DFT results

| Compound | Space group | System | Method | Remark | Defect formation enthalpy ΔHf [eV] |
|---|---|---|---|---|---|
| SrCaPt | F-43m | neutral Ca-on-Sr antisite, 48-atom cell, from the pure elements | LDA | doubtful: it includes the strain energy of another functional's geometry | -0.04 |
| Ge4Si11C | Cm | neutral Si-site vacancy (V(Si)) (site 3 of 11), 32-atom cell, chemical potentials of the pure elements | LDA | doubtful: it includes the strain energy of another functional's geometry | 2.03 |
| Pb7Bi4Se13 | P-1 | neutral Se antisite on the Bi site (Se(Bi)) (site 1 of 2), 48-atom cell, chemical potentials of the pure elements | r2SCAN | - | 1.94 |
| Co2AgCu | I4/mmm | neutral Ag vacancy, 36-atom cell, from the pure elements | PBEsol | - | 1.04 |
| V4AgTe8 | I-4m2 | neutral Ag antisite on the Te site (Ag(Te)) (4-fold site), 26-atom cell, chemical potentials of the pure elements | HSE06 | doubtful: it includes the strain energy of another functional's geometry | 1.59 |
| In2GaP3 | Pmn2_1 | neutral Ga antisite on the P site (Ga(P)) (next to 4 In), 24-atom cell, chemical potentials of the pure elements | LDA | doubtful: it includes the strain energy of another functional's geometry | 1.90 |
| Zr2Ti3NbN6 | P3m1 | neutral Nb antisite on the Ti site (Nb(Ti)) (site 3 of 3), 48-atom cell, chemical potentials of the pure elements | r2SCAN+D3(BJ)-ATM | - | 1.40 |
| Mo3Ru | Pm-3n | neutral Mo-on-Ru antisite, 32-atom cell, Ru-rich | SCAN | doubtful: it includes the strain energy of another functional's geometry | 0.09 |
| MgCdSTe | Pmm2 | neutral S vacancy, 32-atom cell, from the pure elements | PET-OMat-S (machine-learned potential) | - | 3.19 |
| Pb3Bi2S6 | P-1 | neutral S-site vacancy (V(S)) (site 1 of 7), 44-atom cell, chemical potentials of the pure elements | HSE06 | doubtful: it includes the strain energy of another functional's geometry | 2.18 |
| Mg4RhNi | I422 | neutral interstitial O atom (O(i)), 24-atom cell, chemical potentials of the pure elements | LDA | doubtful: it includes the strain energy of another functional's geometry | -4.23 |
| ordered Mg0.5Zn0.5Se | P3m1 | neutral Zn-site vacancy (V(Zn)) (site 2 of 3), 36-atom cell, chemical potentials of the pure elements | MACE-MPA-0+D3(BJ) (machine-learned potential) | - | 3.23 |
| ZrMoN2 | R-3 | neutral Mo vacancy (site 1 of 2), 48-atom cell, from the pure elements | PBEsol | - | 2.08 |
| ordered Mg0.4Zn0.6Te | I-4m2 | neutral Zn antisite on the Mg site (Zn(Mg)), 30-atom cell, chemical potentials of the pure elements | PBEsol | - | 0.82 |
| ordered In0.5Al0.5P0.375As0.625 | Cm | neutral In-site vacancy (V(In)) (site 4 of 4), 32-atom cell, chemical potentials of the pure elements | PET-OMat-S (machine-learned potential) | - | 3.48 |
| Mo2Ir3Co3 | Pm | neutral Ir-on-Co antisite (site 1 of 3), 32-atom cell, from the pure elements | r2SCAN+rVV10 | doubtful: it includes the strain energy of another functional's geometry | -0.58 |